DFT results

[rev-vdW-DF2] adsorbed NH3 on Ru(0001) with preadsorbed CH2CHCHCH2 at 2.0 per nm², lateral cell area: 1.02 nm²: closest N(ads)–Ru(surf) contact = 2.22 Å, max. N-H bond length (adsorbate) = 1.03 Å